Calculated properties

Formula  Symmetry  Functional  Cell volume per atom [Å³ per atom]
CaRhZn5  P4/mmm, no. 123  SevenNet-l3i5 (machine-learned potential)  19.0